First-principles data

Calculations on Sc2ZrZn (P4/mmm) with rev-vdW-DF2 yield a near-Fermi-level density of states (DOS, window half-width ≈ 0.4 eV) of 1.087 states/eV per atom. Calculations on the Li(Ag) defect in cubic MgTiAuAg (F-43m) (1 of 8 replaced) with PBEsol yield a near-Fermi-level density of states (DOS, window half-width ≈ 0.4 eV) of 0.605 states/eV per atom.